Simulation summary

Formula; Symmetry; System; Method; Theoretical bandgap [eV]; measured
Zr2CAl MAX phase; P63/mmc; on the lattice of Zr2CSn; PBEsol; 0.00; -
hafnia; Pbca, #61; under biaxial strain of +1.6% in the (001) plane; HSE06@PBE; 5.80; unstrained HfO2 (monoclinic, P21/c): band gap = 5.7 eV
SnSi4Ge5; I-4, #82; uniaxial strain ∥ [001]: +1%, transverse dimensions constant; HSE06@PBE; 1.02; -
TiSi3O8; Immm, #71; using the SnSi3O8 cell parameters; HSE06; 3.40; -
Ca2TaTiO6; Fm-3m; on the lattice of Sr2TaTiO6; PBEsol; 0.00; -
PtPdTe2S2; Pm, #6; under biaxial strain of -1.6% in the (001) plane; r²SCAN+D3(BJ); 0.00; -
HfTiO4; P4/nbm; -; WC; 2.94; HfTiO4 (orthorhombic, Pbcn): optical gap = 3.42 eV (film, as deposited, indirect allowed transition, XPS Hf:Ti 0.48:0.52, optical absorption)
HfSn3O8; P-4m2, #115; -; PBE0@PBE; 3.51; -
Ti2PdZn; P4/mmm, #123; (001) plane strained biaxially by -3%, remaining dimensions unchanged; PBEsol; 0.00; -
arsenic(V) oxide; Fdd2, #43; under biaxial strain of +1.2% in the (100) plane; HSE06@PBE; 4.00; -
Sr2ZrSnO6; P4/m; +0.5% biaxial strain in the (110) plane; PBEsol; 3.24; -
TiSe2O6; P21/c, #14; under biaxial strain of +3% in the (100) plane; r²SCAN+D3(BJ)-ATM; 2.93; -